{"formula": "monoclinic Fe3Ir8", "sg": "#12", "xc": "r2SCAN", "compression modulus [GPa]": 297}
{"formula": "triclinic Fe11Ti5O24", "sg": "#1", "xc": "r²SCAN+U", "crystallographic density Dx [g/cc]": 4.93, "decomposition energy (negative if stable) [meV per atom]": 18}
{"formula": "cubic perovskite CsCaBr3", "sg": "Pm-3m", "xc": "r²SCAN+rVV10", "mean atomic volume [A^3/atom]": 36.2}
{"formula": "orthorhombic Pt31RhS32", "sg": "#71", "case": "(110) slab", "xc": "r2SCAN", "γ_surf [J/m²]": 1.14}
{"formula": "Co6Al19", "sg": "C2/m", "case": "(310) surface, no spin", "xc": "r2SCAN", "electron work function [eV]": 4.43}
{"formula": "yttrium aluminium monoclinic (Y4Al2O9)", "case": "(010) slab", "xc": "r2SCAN", "H2 adsorption energy ΔE_ads in the molecular state from r2SCAN [eV]": -0.18}
{"formula": "ThSi2", "sg": "P6/mmm", "xc": "RPBE", "E_ads(H) from RPBE [eV]": 0.11}
{"formula": "hexagonal BaPt3In2", "sg": "#191", "xc": "r2SCAN", "crystallographic density Dx [g/cc]": 12.14, "decomposition energy (negative if stable) [meV per atom]": 6, "cohesive energy (E_coh) [eV per atom]": 4.73, "DOS at EF [per eV per atom]": 0.28}
{"formula": "triclinic Pd4Ge", "sg": "#2", "xc": "revTPSS", "mean atomic volume [A^3/atom]": 14.5}
{"formula": "trigonal In36OsTe18Se17", "sg": "#156", "xc": "r²SCAN+rVV10", "G [GPa]": 16, "E [GPa]": 40}
{"formula": "FeNi8", "sg": "I4/mmm", "case": "(301) surface", "xc": "r2SCAN", "H2 adsorption energy ΔE_ads in the molecular state from r2SCAN [eV]": -0.32}
{"formula": "cubic GdHfRh2", "sg": "#225", "case": "(211) slab", "xc": "r2SCAN", "electron work function [eV]": 3.38}
{"formula": "monoclinic Ba2ZnO3", "sg": "#15", "case": "ion: Cu, by: interstitial, directions: 1", "xc": "PBEsol (on a learned potential's structures, which DFT didn't relax again where its forces were small, with any size correction from that potential's own relaxations)", "interstitial Cu migration barrier along the lowest-energy path [eV]": 0.9}
{"formula": "tetragonal TiTaAl6", "sg": "#123", "xc": "r2SCAN", "compression modulus [GPa]": 129}
{"formula": "monoclinic SrZrGe2O7", "sg": "#14", "xc": "HSE06", "mean atomic volume [A^3/atom]": 14.3}
{"formula": "tetragonal Mg2Rh4GaGe", "sg": "#123", "case": "(112) slab", "xc": "r2SCAN", "hydrogen adsorption energy calculated with the r²SCAN functional [eV]": -0.80}
{"formula": "cubic SmRh", "sg": "#221", "xc": "r2SCAN", "E_form [eV per atom]": -0.77}
{"formula": "CsCa(CO3)F", "sg": "P-62m", "xc": "r2SCAN", "compression modulus [GPa]": 54}
{"formula": "Co10GaB3", "sg": "Fm-3m", "case": "interstitial O", "xc": "r2SCAN", "remark": "with a doubt in its output", "O binding energy (one added atom) [eV]": 0.78}
{"formula": "rhombohedral Ca8In16O31S", "sg": "#160", "xc": "r²SCANh", "calculated SOC-corrected band gap [eV]": 3.08, "crystallographic density Dx [g/cc]": 5.56, "decomposition energy (negative if stable) [meV per atom]": 29}
{"formula": "orthorhombic Ce3SiS2", "sg": "#71", "xc": "r²SCAN+rVV10", "E_form [eV per atom]": -1.82}
{"formula": "trigonal AcPtI", "sg": "#164", "xc": "HSE06 with spin-orbit coupling where it matters, at 300 K", "HSE06 hole DOS mass [m0]": 7.40}
{"formula": "rhombohedral VNi15Al4", "sg": "#166", "xc": "r2SCAN", "net spin moment [μB per atom]": 0.13}
{"formula": "triclinic CaMg8Hg3Se12", "sg": "#1", "xc": "HSEsol", "calculated bandgap [eV]": 2.39}